| Formula | Symmetry | Case | Theory | Specific surface energy [J m-2] |
|---|---|---|---|---|
| LaAuSb2 (1 0 0) | P4/nmm, no. 129 | - | r2SCAN+rVV10 | 0.99 |
| C49 ZrSi2 (1 3 0) | - | - | r2SCAN+rVV10 | 1.78 |
| SrMo2N3 | C2/m | (20-1) surface | r2SCAN+rVV10 | 1.35 |
| SrPdAs (10-12) | P63/mmc, no. 194 | - | DFT (r2SCAN) | 0.81 |